| formula | symmetry | system | theory | remark | result |
|---|---|---|---|---|---|
| orthorhombic lanthanum bismuth oxide (La3BiO7) | Cmcm, #63 | Ca_La defect (7-fold site), substitution level 1/12 | DFT-r2SCAN | - | M_tot per cell 1 Bohr magnetons; maximum local spin moment 0.648 Bohr magnetons |
| Rb2Sb2Al2O7 | P-3m1 | Cl substituting for O (5-fold site), 1 in 14 | PBEsol+SOC | - | M_tot per cell 1.001 Bohr magnetons; maximum local spin moment 0.279 Bohr magnetons; max. abs. orbital moment on a single atom 0.014 Bohr magnetons |
| cubic hafnium vanadium fluoride (HfVF6) | Fm-3m, #225 | Cr_V defect, substitution level 1/4 | SOGGA | - | M_tot per cell 13 Bohr magnetons; maximum local spin moment 3.663 Bohr magnetons |
| triclinic Al2HgSeTe3 | P1, #1 | neutral Va_Al defect (site 1 of 2), supercell size: 35 atoms | HLE16 | - | M_tot per cell 0.995 Bohr magnetons; maximum local spin moment 0.414 Bohr magnetons |
| tetragonal S2Si | I-42d, #122 | Fe_Si defect, Fe doping level: 12.5% | DFT-r2SCAN | - | M_tot per cell 4 Bohr magnetons; maximum local spin moment 3.174 Bohr magnetons |
| MgSnZn2O4 | Pmm2 | neutral Sn vacancy, 32-atom cell | PBEsol+D3(BJ) | doubtful | M_tot per cell 0.336 Bohr magnetons; maximum local spin moment 0.070 Bohr magnetons |
| monoclinic Mg2S4TeZn3 | Cm, #8 | neutral Cu_i defect, supercell size: 30 atoms | r2SCAN+D3(BJ)-ATM | doubtful: the moment doesn't fit the electron count, so bands are partly filled on this k-mesh | M_tot per cell 0.886 Bohr magnetons; maximum local spin moment 0.064 Bohr magnetons |
| Ca2SnO4 | Pbam | Re incorporated on the Sn sublattice, 1 in every 4 substituted | r2SCAN+D3(BJ) | - | M_tot per cell 3 Bohr magnetons; maximum local spin moment 1.735 Bohr magnetons |